First-principles data

O-bound H⁺ at the 180° (213̄0) DW in wz-ZnO (IDB* with kinks 2.5 u.c. apart, migration step = shift of the existing kinks, q = +1, A_wall = 89 Å² per defect) was studied in HSE06 on r2SCAN+rVV10 geometries (remark: not checked against measurements; the defect partly reverses its neighbours; uncorrected for its images' field, which can attract the wall), where its ΔE‡ of the domain-wall step through the defect, easier direction equals 0.597 eV, its Eb (wall step through the defect, harder direction) equals 0.597 eV, its overall barrier to wall passage through the defect, lower-barrier direction equals 0.829 eV and its largest overall uphill energy for the domain wall to get past the defect, harder of the two directions equals 0.883 eV.
Within ωB97M-V//r2SCAN+rVV10, CO adsorbed on aminated monoclinic HfO₂ (001) with surface densities of 3.8 bridging NH₂ and 3.8 bridging OH per nm² (molecular adsorption, coverage 0.95 nm⁻²) (remark: not checked against measurements; the surface is metastable, as it has a lower form) is found to have an adsorbate binding energy Eb (more negative = stronger binding) of -0.34 eV.
oxygen vacancy near the a-Al₂O₃/a-In₃GaZn₂O₈ interface (2.4 Å into the amorphous In3GaZn2O8 from interface 2, total charge +2, reaction: H in the O vacancy + H on a nearby anion → the vacancy + H2) was studied in r2SCAN + harmonic transition-state theory (remark: one path at one site in one model; only H's modes are counted; no tunnelling; not checked against measurements), where its forward H/D kinetic isotope effect at 125 °C equals 3.3, its forward H/D kinetic isotope effect at 400 °C equals 2.2, its factor by which the reverse reaction is faster with hydrogen than with deuterium at 125 °C equals 2.2 and its factor by which the reverse reaction is faster with hydrogen than with deuterium at 400 °C equals 2.0.
the N_O defect in a-In-Ga-Zn-O with a cation ratio of In:Ga:Zn = 3:1:2 (O site, host d(O–In) = 2.10, 2.18, 2.21, 2.27 Å, EF = E_CBM, μ = ½E(N₂) and ½E(O₂)) was studied in r²SCAN (remark: a learned potential made the glass; not checked against measurements, and a related check on crystals missed; one site in one model; includes a lasting rearrangement of the glass), where its formation energy at charge +1 equals 5.30 eV.